Computed values

CoAl in Pm-3m, No. 221, oxygen trapped by the aluminum vacancy, O coordination: 1 Co + 4 Al, one Co relocated (Co site → Al site) / r²SCAN (remark: run without spin, though r2SCAN would give the crystal moments) / minimum O-Co distance 1.90 Å / minimum O-Al distance 1.92 Å / distance from O to the nearest ideal Co lattice site (vacant) 1.16 Å